r2SCAN+D3(BJ) run on Ti2Sn3S5Se5 (space group Cm) finished: volume = 23.2 Å^3/atom
PBEsol run on PtW8 (space group I4/mmm), at p = 4 GPa finished: volume = 15.5 Å^3/atom
rev-vdW-DF2 run on ScICl (space group P1), (001) biaxial strain, ε = +1.5% finished: volume = 28.9 Å^3/atom
MACE-MPA-0 (machine-learned potential) run on Y2Cu3RhB4C2 (space group C222) finished: volume = 11.6 Å^3/atom
PET-OMat-S (machine-learned potential) run on PbGe3 (space group P-4m2) finished: volume = 28.5 Å^3/atom
LAK run on In2CaAs (space group P4/mmm) finished: volume = 26.3 Å^3/atom
r2SCAN+D3(BJ)-ATM run on NbSn2Se2S4 (space group C2/m), -1.5% biaxial strain in the (001) plane finished: volume = 23.1 Å^3/atom
PET-OMat-S (machine-learned potential) run on Al4NiAg2 (space group R-3m) finished: volume = 16.2 Å^3/atom